## intermetallic Sr2MgBi2 (Cmc2_1)
PET-MAD-S 1.6 (machine-learned potential) results
bulk modulus: 27 GPa

## Ba2SrFeO6 (barium strontium iron oxide) (I4/m)
DFT-PBEsol results
density of states within about 0.2 eV of the Fermi level: 0.469 states/eV per atom
spin polarisation near the Fermi level: -95.72 %
largest spin moment on one atom: 2.236 μB

## Mo2WS5Te (Cm), atomically thin sheet, 1 layer thick
vdW-DF-cx results
hole mass (harmonic mean over directions): 2.747 m_e

## Co4Hf2Si3Ge (Amm2)
DFT-PBEsol results
remark: doubtful: it relaxed to a cell whose proportions differ from the given one's by over 8%
formation energy: -0.75 eV per atom

## B20 PtAl (P213), Mn substituting for Pt, 12.5% Mn
DFT-r2SCAN results
density of states within about 0.4 eV of the Fermi level: 0.215 states/eV per atom
spin polarisation near the Fermi level: -40.22 %
net spin moment of the cell: 3.865 μB
largest spin moment on one atom: 3.889 μB

## Sr2LaNbN4 (strontium lanthanum niobium nitride) (Pmn2_1), neutral Nb-site vacancy (V(Nb)), 32-atom simulation cell
mBEEF results
remark: doubtful: differences from other cells or methods may come from unequal k-meshes, smearings or other settings
largest spin moment on one atom: 1.084 μB

## Mo3TaC2N2 (P-6m2), B atom occupying a C lattice site (B(C)), sublattice concentration 1/8
MACE-MPA-0 (machine-learned potential) results
substitution energy: 0.03 eV

## Cd2HgS3 (P3m1)
DFT-r2SCAN results
calculated widest gap near the Fermi level: 0.746 eV
calculated gap between filled and empty levels: 0.746 eV